DFT results

PbBrI (Pnma), Sr substituting for Pb, 1 in 8 by PBE0-1/3 => computed widest gap near the Fermi level 4.656 eV, computed gap between filled and empty levels 4.656 eV
PtPd₃Te₅Se₃ (P1, No. 1) by r2SCAN+D3(BJ) => volume 22.7 Å³ per atom